Calculations on the (1 0 0) ordered Zr0.5Ti0.5O2 surface (I-4m2) (5.8 Å film) with GGA-PBE yield a valence band maximum below the vacuum level of 6.66 eV.
With DFT-LDA, we obtain for the (101) surface of CoPtSi4 (P4/mmm) (12.8 Å film) an E_vac − E_F of 5.03 eV.
Calculations on GeC3Si6 (Cm) with GGA-PBE yield an E_f of 0.30 eV atom⁻¹.
Calculations on the (11-20) face of Ag-Al compound AgAl (R-3m) (7.4 Å film) with optB88-vdW yield a D(E) averaged from about 0.2 eV below to about 0.2 eV above E_F of 0.338 states/eV per atom.
Calculations on a sheet of indium monoselenide (R3m) (2 layers) with PBEsol+D3(BJ) yield a valence band maximum below the vacuum level of 5.66 eV.
Calculations on the (0 0 1) wolframite-type scandium tantalate surface (P2/c) (10.2 Å film) with DFT-LDA yield a CBM depth below vacuum of 3.82 eV.
With r2SCAN meta-GGA, we obtain for the (110) surface of CuTe (Fm-3m) (7.6 Å film) (remark: doubtful: it includes the strain energy of another functional's geometry) an E_surf of 0.57 J m⁻².
With r2SCAN meta-GGA, we obtain for As replacing Si (site 1 of 3) in ordered NiGe0.25Si0.75 (Pm) (1 in 12) (remark: doubtful: it includes the strain energy of another functional's geometry) a substitution energy E_sub of 0.57 eV.